[LDA] tetragonal P42/nmc phase of ZrO2 with 12.5% Si on cation sites, the dopants filling neighbouring cation planes one after another, planes normal to the polar phase's c axis, Zr28Si4O64 cell at its equilibrium lattice parameters (remark: not checked against measurements): mean optical permittivity = 5.33
[HSE06 ΔSCF on r²SCAN+rVV10 geometries] (101) face of alpha-cristobalite SiO2 carrying 4.9 hydroxyls per square nanometre as single silanols, N atom (bonded to 2 C and Al) of intact adsorbed Al(NMe2)3, θ = 0.61 nm⁻² (remark: not checked against measurements; at best metastable, as a reacted form is lower): core-level N 1s binding-energy shift (relative to N bonded to 2 C and Al in gaseous Al(NMe2)3) = -0.18 eV
[ωB97M-V/SMD//B3LYP-D4] fourth intermediate in the aqueous cleavage of the Si-N bond of Si(NH2)2(OH)-NHSiH3 (a cluster model of silicon nitride) by HF, 3 further explicit waters, etchant at 1 mol/L, associative path; at this point: adduct: Si-N Wiberg bond order (bond to the leaving group) = 0.64, intrinsic atomic orbital charge on the central Si = 1.80 e, intrinsic atomic orbital charge on the leaving N = -1.20 e, Si-F Wiberg bond order (new bond) = 0.48
[HSE06] oxygen vacancy near the a-Al2O3/a-In3GaZn2O8 interface, z = 1.2 Å into a-Al2O3 (z = 0 at interface 1), bonding neighbors: 3 Al (remark: one site in one model; one charge is only metastable; not converged with the cell's size; a lower structure may be missing; this method missed its lab check): transition level above valence band of amorphous In3GaZn2O8 (+2/+1) = 5.49 eV, transition level below conduction band of amorphous In3GaZn2O8 (+2/+1) = -3.22 eV, transition level above valence band of amorphous Al2O3 (+2/+1) = 5.37 eV, transition level below conduction band of amorphous Al2O3 (+2/+1) = 0.06 eV, transition level above valence band of amorphous In3GaZn2O8 (+2/0) = 4.18 eV, transition level below conduction band of amorphous In3GaZn2O8 (+2/0) = -1.91 eV
[r²SCAN on r²SCAN+rVV10 geometries] 2H-MoSe2:As (P63/mmc, [As] = 5.0×10²⁰ cm⁻³, 1.56% of Se sites), bulk layered compound, periodic impurities in the neutral charge state, lattice vectors from r2SCAN+rVV10 before doping, SOC off (remark: not checked against measurements): energy of the conduction valley at 0.25 of the way from K to H relative to the band edge (undoped host) = 0.179 eV, change on doping in the energy of the conduction valley at 0.25 of the way from K to H relative to the band edge = -0.004 eV, depth of the valence valley at K below the valence band edge (undoped host) = 0.323 eV, change on doping in the depth of the valence valley at K below the valence band edge = -0.028 eV
[DD-PBE0 + transition-state theory with r²SCAN prefactors] oxygen vacancy, amorphous InGaZnO4, 270 K/ps cooling, S1 (168-atom structural model) (remark: a learned potential made the glass; not checked against measurements; the highest saddle's energy is only estimated; corrected for the glass's own relaxation): log10 of the defect's diffusivity in cm²/s (charge +2, at 100 °C) = -23.1, log10 of the defect's diffusivity in cm²/s (charge +2, at 200 °C) = -18.2, log10 of the defect's diffusivity in cm²/s (charge +2, at 300 °C) = -15.0, log10 of the defect's diffusivity in cm²/s (charge +2, at 400 °C) = -12.8
[PBE0-D3(BJ)//ωB97X-D3(BJ)] MoS + F⁺ + 2e⁻ channel in the electron ionization of gas-phase MoSF (remark: not checked against measurements): thermochemical threshold energy at 0 K = 22.91 eV
[rev-vdW-DF2] CH3C(CH2)NC(CH3)N(ads) on Cu(111): net Bader charge on the adsorbate = -0.84 e, work function change on adsorption (one adsorbate per 0.9 nm²) = -0.83 eV, highest harmonic wavenumber of the adsorbate = 3141 cm-1
[ωB97X-D3(BJ)] gaseous TeOCl2, name: dichlorooxotellurium: Hirshfeld charge on the Te atom = 0.66 e, Hirshfeld charge on the O atom = -0.40 e, Hirshfeld charge on each Cl atom = -0.13 e
[r²SCAN ΔSCF on r²SCAN+rVV10 geometries] clean AlN(10-10) slab, O atom (bonded to C, and to Al of the surface) of intact adsorbed acetic acid, θ = 1.08 nm⁻² (remark: not checked against measurements; at best metastable, as a reacted form is lower): core-level O 1s binding-energy shift (relative to O bonded to C in gaseous AcOH) = -2.93 eV, initial-state part of the O 1s shift (relative to O bonded to C in gaseous AcOH) = -1.02 eV, final-state (screening) part of the O 1s shift (relative to O bonded to C in gaseous AcOH) = -1.91 eV
[DD-RSH-CAM + a hydrogenic model with r²SCAN's band mass] alpha-Ga2O3, C-for-Ga substitution (remark: the host's gap may be too wide; this method missed its lab check): transition level above valence band (+1/0) = 5.89 eV, transition level below conduction band (+1/0) = 0.02 eV
[scalar-relativistic r²SCAN] neutral F atom interacting with a neutral Ne atom in vacuum, lowest electronic state found, relative to the separated-atom limit (remark: not checked against measurements): interaction energy (0.07 Å apart) = 11651.8 eV, interaction energy (0.1 Å apart) = 6913.7 eV, interaction energy (0.125 Å apart) = 4847.2 eV, interaction energy (0.15 Å apart) = 3570.4 eV, interaction energy (0.2 Å apart) = 2156.6 eV, interaction energy (0.25 Å apart) = 1413.4 eV